Simulation summary

## monoclinic HfO₂ (P2₁/c, monoclinic), Cuᵢ–Y_{Hf} center, charge +1, spin 1/2, about C1 symmetry, nucleus: Hf with 7 O at 2.05 to 2.20 Å and 1 Cu at 2.55 Å, 2.55 Å from the atom with the most spin
hybrid DFT (HSE06) results
net spin within the atom's Voronoi cell: -0.005 electrons
d-orbital spin population in the atom's PAW sphere: -0.004 electrons

## aqueous half-reaction [Cu(C₆H₁₂NO₄)(H₂O)₂]⁺ + e⁻ → [Cu(C₆H₁₂NO₄)(H₂O)] + H₂O, ligand, in any protonation state: bicinate
PBE0-D3(BJ)/SMD//B3LYP-D4 with 12 explicit outer waters results
remark: the method's mean absolute error on like measurements is 0.19 V
standard reduction potential vs. SHE: -0.26 V